First-principles data

r²SCAN predicts that NiZr2As (P21/m, No. 11) has a bulk elastic modulus of 151 GPa.
r2SCAN+U predicts that V2Si2O7 (P-1) has a bulk elastic modulus of 175 GPa.